Formula & Space group & Case & Functional & Remark & Result \\
\hline
Li3AlGa2S3Se3 & Cm & neutral Li vacancy (site 2 of 2), 36-atom cell, from the pure elements & rVV10 & - & E_f 2.5 eV \\
MgCd3Zn2O6 & No. 156 & - & MACE-MPA-0 (machine-learned potential) & - & bulk modulus B0 141 GPa \\
Ru2IrCo & No. 139 & - & PBE & - & N(E) within ~0.2 eV of EF 1.263 states/eV per atom; ⟨vF⟩ 4.094 10⁵ m/s \\
Sn3S4Se2 & No. 164 & Br_Se, 1 in 8 & PBE+D3(BJ) & - & lattice parameter a 3.731 Å; lattice parameter c 17.81 Å; mean distance between the dopant and its 3 nearest neighbours 2.878 Å; relative change in volume per atom 0.670 % \\
Ag2CuAl2 & C2/m & - & EAM (force field) & - & modulus of rigidity (Hill average) 37.19 GPa; E_Hill 101.3 GPa \\
Re2RuB2 & P4/mbm & W substituting for Re, 25% W & PBEsol & - & N(E) within ~0.4 eV of EF 0.542 states/eV per atom \\
Si4Ge3C & No. 215 & - & WC & doubtful: it includes the strain energy of another functional's geometry & mixing energy relative to SiGe and SiC in the F-43m structure 258.9 meV atom⁻¹ \\
Al4N3F3(1 0 0) surface & No. 5 & 16.4 Å film & PBE & - & ionisation energy 4.8 eV \\